## intermediate minimum on the potential energy surface for the gas-phase ligand exchange IrF₆ + SiCl₄ → IrClF₅ + SiCl₃F, quartet, whose only reacting bonds are the old Ir-F and the new Si-F
ωB97M-V//ωB97X-D3(BJ) results
remark: not checked against measurements; strong spin-orbit coupling is left out
relative enthalpy at 298 K (vs. separated reactants): 27.1 kJ/mol

## Cl occupying the oxygen site in amorphous 1:3:6 In-Ga-Zn oxide, on the oxygen site formerly bound to gallium at 1.85 Å, zinc at 1.96 and 2.05 Å and indium at 2.63 Å
DFT (r2SCAN) results
remark: a learned potential made the glass; not checked against measurements; one site in one model; in a larger cell the conduction band may take its electrons
(+/−) thermodynamic transition level below the conduction band edge: -0.88 eV

## 5-layer stack of WSe2 in AbA BcB CaC AcA BaB stacking, sites labeled bottom to top, uppercase for anions and lowercase for cations
DFT-LDA results
remark: not checked against measurements; the LDA lacks long-range dispersion
areal binding energy per interlayer interface: 12.70 meV/Å²

## aqueous conversion of [MoF3(OH)3]²⁻ (octahedral, triplet) to [MoOF3(OH)]²⁻ (trigonal bipyramidal, singlet), water in the balanced reaction taken as liquid
r2SCAN-D4/SMD//B3LYP-D4 with no outer waters results
remark: not checked against measurements; a species may have a lower form
standard Gibbs energy difference (products − reactants) at 25 °C: 72.2 kJ/mol

## adsorbate-free W(110), surface W atom (bonded to H and 10 W, and to B of the adsorbate; 0.1 Å above the adsorbate-free surface's top heavy atom; one of 2 alike) beside intact adsorbed B2H6, adsorbate coverage of 0.88 per nm²
r2SCAN on r2SCAN+rVV10 geometries results
remark: partly dissociated, with a bond stretched by over 18%; at best metastable, as a reacted form is lower
W Bader charge (ground state): 0.23 e
Q_Bader of W (final state, incl. core-hole charge): -0.40 e

## HfCp(NMe2)3 adsorbed on β-Si3N4(0001) with 6.0 F and 6.0 NH per nm², coverage 0.67 per nm², intact
r2SCAN+rVV10 results
q_ads (Bader, net): 0.04 e
ΔE_vac on adsorption: -0.05 eV

## 180° polarization domain wall on (101̄0) in wurtzite-structure GaN, IDB* model of the zigzag inversion domain boundary, ε11 = ε22 = +3% (3 = polar axis)
DFT (PBEsol) results
remark: not checked against measurements
domain wall formation energy (DWE): 265 mJ/m²
DW migration barrier (whole wall, one step): 423.9 mJ/m²
polarization difference across the domain wall: 246.4 μC/cm²

## amorphous SiO2 with 4.1 OH per nm², reaction O-H* + (O)2SiHCl* → (O)3SiH* + HCl (later ligand exchange; following O-H* + SiHCl3 → O-SiHCl2* + HCl and then O-H* + O-SiHCl2* → (O)2SiHCl* + HCl; the grafted Si is bonded to two O of the surface), 1.45 nm² cell
transition-state theory on ωB97M-V//r2SCAN+rVV10 results
remark: r2SCAN+rVV10 missed its lab check on barriers; may be largely strain; one patch of a glass that a learned potential made
log₁₀ of the first-order rate constant for barrier crossing at 100 °C, in s⁻¹: -16.4
log₁₀ of the first-order rate constant for barrier crossing at 200 °C, in s⁻¹: -10.3
log₁₀ of the first-order rate constant for barrier crossing at 300 °C, in s⁻¹: -6.4
log₁₀ of the first-order rate constant for barrier crossing at 400 °C, in s⁻¹: -3.6

## Al-terminated C2/m CuAl(001) with one adsorbed O atom per cell, cut with its top layer 0.22 Å above the next (Al) layer, termination variant 1, 146 Å² surface cell, cell with β = 125°
PBEsol + Boltzmann transport results
remark: the same calculation in r2SCAN missed its lab check on pure metals; the bare face reconstructs in this cell; includes a change of the whole surface's reconstruction
diffusivity of surface scattering, 1 - p (0 if perfectly specular): 0.815
one surface's contribution to (ρ − ρ0)d in a thick film, averaged over all current directions: 18.91 μΩ cm nm
surface-scattering contribution to the resistivity–thickness product per surface, thick-film limit, current along [010]: 12.34 μΩ cm nm
surface-scattering contribution to the resistivity–thickness product per surface, thick-film limit, current along [100]: 25.42 μΩ cm nm
defect cross-section for diffuse scattering: 37.6 Å²
Δ(ρt) relative to the clean surface, per defect per nm²: 8.71 μΩ cm nm

## Ru, substitutional platinum atom
DFT (PBEsol) results
remark: this method missed its lab check
change in defect formation energy at -1.5% volumetric strain under hydrostatic deformation: 50 meV
change in defect formation energy at +1.5% volumetric strain under hydrostatic deformation: -48 meV
change in defect formation energy at -2% biaxial strain in the (001) plane: 83 meV
change in defect formation energy at +2% biaxial strain in the (001) plane: -72 meV
strain-induced shift in formation energy, uniaxial stress along [100], ε = -1%: 14 meV
strain-induced shift in formation energy, uniaxial stress along [100], ε = +1%: -14 meV

## gas-phase TiCl₄(NH₃) fragmentation yielding TiCl₄ and NH₃
ωB97M-V//ωB97X-D3(BJ) results
remark: not checked against measurements
D_0: 0.66 eV

## clean copper (111) surface, reaction OctPO3H2 → C8H18O3P* + H* (by C-H scission; OctPO3H2 = octylphosphonic acid), A = 1.48 nm² per cell
r2SCAN+rVV10 results
remark: crowded by its periodic images
Bader atomic charge of the C atom taking part in the reaction, at the transition state: -0.19 e
Bader atomic charge of the H atom taking part in the reaction, at the transition state: -0.14 e